Simulation summary

Crystal	System	Method	Remark	Result
a-InGaZnO (In:Ga:Zn = 4:1:1)	O atom (neighbours In at 2.06 Å (which has 5 O), In at 2.13 Å (5 O), In at 2.21 Å (5 O), In at 2.45 Å (5 O); 2.4 Å from the defect) at an O vacancy (charge +2; the missing O was bonded to 2 In and 2 Ga; nearest metals Ga at 2.2 Å, In at 2.3 Å, In at 2.5 Å, Ga at 2.8 Å and Zn at 3.3 Å), 1 eV line broadening, absolute energy scale set by the measured peak of ZnO	r²SCAN with half a core hole	not checked against measurements; a learned potential made the glass; includes a lasting rearrangement of the glass	peak cross-section of the O K-edge absorption (1st of 5 peaks) 1.20 Mb; peak cross-section of the O K-edge absorption (2nd of 5 peaks) 0.80 Mb; peak cross-section of the O K-edge absorption (3rd of 5 peaks) 0.73 Mb; peak cross-section of the O K-edge absorption (4th of 5 peaks) 0.59 Mb; peak cross-section of the O K-edge absorption (5th of 5 peaks) 0.55 Mb
a-InGaZnO (In:Ga:Zn = 4:2:3)	O atom (neighbours Zn at 2.02 Å (which has 4 O), In at 2.04 Å (5 O), Zn at 2.11 Å (5 O), In at 2.12 Å (6 O)), melt-quench model no. 1, without defects, 1 eV smearing, energy calibration from the experimental ZnO peak position	LAK with a full core hole on r²SCAN geometries	not checked against measurements; a learned potential made the glass	peak cross-section of the O K-edge absorption (1st of 5 peaks) 0.70 Mb; peak cross-section of the O K-edge absorption (2nd of 5 peaks) 0.62 Mb; peak cross-section of the O K-edge absorption (3rd of 5 peaks) 0.87 Mb; peak cross-section of the O K-edge absorption (4th of 5 peaks) 0.84 Mb; peak cross-section of the O K-edge absorption (5th of 5 peaks) 0.35 Mb
amorphous In-Ga-Zn oxide (In:Ga:Zn = 2:1:2)	O atom (neighbours Ga at 1.82 Å (which has 4 O), Zn at 1.88 Å (4 O), In at 2.13 Å (6 O)), defect-free, quenched sample 2, 1 eV broadening, energy scale calibrated to ZnO's measured peak	r²SCAN with a full core hole	not checked against measurements; a learned potential made the glass	peak cross-section of the O K-edge absorption (1st of 2 peaks) 1.12 Mb; peak cross-section of the O K-edge absorption (2nd of 2 peaks) 1.04 Mb
amorphous InGaZnO4	O atom (neighbours Zn at 1.98 Å (which has 4 O), In at 2.09 Å (5 O), In at 2.16 Å (5 O), In at 2.16 Å (5 O)), defect-free, quenched sample 1, 1 eV broadening, energy scale calibrated to ZnO's measured peak	LAK with a full core hole on r²SCAN geometries	not checked against measurements; a learned potential made the glass	peak cross-section of the O K-edge absorption (1st of 5 peaks) 0.94 Mb; peak cross-section of the O K-edge absorption (2nd of 5 peaks) 0.89 Mb; peak cross-section of the O K-edge absorption (3rd of 5 peaks) 0.67 Mb; peak cross-section of the O K-edge absorption (4th of 5 peaks) 0.53 Mb; peak cross-section of the O K-edge absorption (5th of 5 peaks) 0.41 Mb
a-InGaZnO (In:Ga:Zn = 2:1:1)	O atom (neighbours Ga at 1.88 Å (which has 4 O), Ga at 2.02 Å (5 O), In at 2.15 Å (6 O), In at 2.40 Å (6 O); 2.6 Å from the defect) at an O vacancy (charge +2; the missing O was bonded to 2 Ga and 1 Zn; nearest metals Zn at 2.0 Å, Ga at 2.2 Å, Ga at 2.3 Å, Ga at 2.5 Å and Ga at 3.3 Å), 1 eV line broadening, absolute energy scale set by the measured peak of ZnO	LAK with a full core hole on r²SCAN geometries	not checked against measurements; a learned potential made the glass	peak cross-section of the O K-edge absorption (1st of 4 peaks) 0.93 Mb; peak cross-section of the O K-edge absorption (2nd of 4 peaks) 0.57 Mb; peak cross-section of the O K-edge absorption (3rd of 4 peaks) 0.76 Mb; peak cross-section of the O K-edge absorption (4th of 4 peaks) 0.42 Mb
amorphous In-Ga-Zn oxide (In:Ga:Zn = 5:1:3)	O atom (neighbours In at 2.07 Å (which has 6 O), Zn at 2.15 Å (5 O), In at 2.23 Å (6 O), In at 2.34 Å (6 O)), defect-free, quenched sample 2, 1 eV broadening, energy scale calibrated to ZnO's measured peak	LAK with a full core hole on r²SCAN geometries	not checked against measurements; a learned potential made the glass	peak cross-section of the O K-edge absorption (1st of 2 peaks) 0.92 Mb; peak cross-section of the O K-edge absorption (2nd of 2 peaks) 0.65 Mb
a-InGaZnO (In:Ga:Zn = 1:1:4)	O atom (neighbours Zn at 1.92 Å (which has 4 O), Zn at 1.96 Å (4 O), Zn at 1.97 Å (4 O), Zn at 2.03 Å (4 O)), melt-quench model no. 4, without defects, 1 eV smearing, energy calibration from the experimental ZnO peak position	LAK with a full core hole on r²SCAN geometries	not checked against measurements; a learned potential made the glass	peak cross-section of the O K-edge absorption (1st of 2 peaks) 1.04 Mb; peak cross-section of the O K-edge absorption (2nd of 2 peaks) 1.04 Mb
amorphous In-Ga-Zn oxide (In:Ga:Zn = 1:3:2)	O atom (neighbours Ga at 1.84 Å (which has 4 O), Ga at 1.85 Å (4 O), Zn at 1.97 Å (4 O)), defect-free, quenched sample 2, 1 eV broadening, energy scale calibrated to ZnO's measured peak	LAK with a full core hole on r²SCAN geometries	not checked against measurements; a learned potential made the glass	peak cross-section of the O K-edge absorption (1st of 2 peaks) 1.43 Mb; peak cross-section of the O K-edge absorption (2nd of 2 peaks) 0.85 Mb